DFT results

Within r²SCAN+rVV10, the (110) surface of HgZnTe₂ [I-42d, No. 122] is found to have a surface energy of 0.34 J/m². Within r²SCAN+rVV10, the (010) surface of CsRbCd3Te4 [Ima2] is found to have a surface energy of 0.35 J/m². Ti₃SnC₂ MAX phase [P6₃/mmc, No. 194] (gap: HSE06, wavelength: 280, period: 113, width: 34, height: 169) was studied in Meep, on r²SCAN, where its wire-grid extinction ratio at 280 nm equals 35.1 dB and its wire-grid transmittance at 280 nm equals 46 %. The (10-10) surface of Zn(OH)₂·H₂O [P31c, No. 159] was studied in r2SCAN, where its ionization potential equals 6.80 eV. BaCeAs₂ [Fd-3m, No. 227] was studied in r2SCAN, where its energy of formation equals -1.49 eV per atom. Na₅Mn₂AlF₁₂ [P2₁/c, No. 14] was studied in r²SCAN+U, with HSE06's ε∞, where its static permittivity equals 9.4. K₃Mo₂O₇ [I4/mmm, No. 139] was studied in r²SCAN+rVV10, where its net moment equals 0.00 μB per atom. LaMoO3 [Pnma] (double counting: following, bands: r2scan, kelvin: 600, wavelength: 633) was studied in r²SCAN+DMFT at 600 K with no U on the anions, paramagnetic, at long wavelengths, where its long-wave refractive index by DMFT equals 2.74. Within r2SCAN, ScPtAs [F-43m, No. 216] is found to have a density of 9.08 g/cm³, an energy above competing phases of 16 meV/atom, a cohesive energy of 5.45 eV/atom and a states at Fermi level of 0.00 per eV per atom. Within r2SCAN, stannite Cu₂CdSiTe₄ [I-42m, No. 121] is found to have a volume of 28.0 Å³ per atom. Within Boltzmann equation in the hybrid HSE06, LaSeS [P4bm, No. 100] (remark: k-mesh untested) is found to have a ratio of the best direction's lattice thermal conductivity to the worst's at 300 K by the Boltzmann equation in HSE06 of 1.02, a lattice thermal conductivity in its worst direction at 300 K by the Boltzmann equation in HSE06 of 1.64 W/(m K) and a mean lattice thermal conductivity in HSE06 at 300 K of 1.65 W/(m K). Within AMSET (on r²SCAN's bands), CdSn₂O₅ [Cmcm, No. 63] (wavelength: 355, thickness: 2000, diameter: 80, bias: 5, gap: HSE06, bands: semilocal, shift: 0.15) (remark: with an input set by hand) is found to have a mobility of electrons in the photodiode of 219.9 cm²/(V s) and a mobility of holes in the photodiode of 12.3 cm²/(V s).